Calculated properties

r2SCAN + SOC predicts that free holes in Dy2O2(SO4) [No. 15] has a maximum PF/τ at room temperature of 39 ×10¹⁰ W/(m K² s), a maximum PF/τ at 600 K of 50 ×10¹⁰ W/(m K² s) and a maximum PF/τ at 900 K of 48 ×10¹⁰ W/(m K² s).
HSE06 + SOC gives conduction-band electrons in OsGe2 [No. 12] a (PF/τ)_max (600 K, abs(S) ≥ 100 μV/K) of 24 ×10¹⁰ W/(m K² s).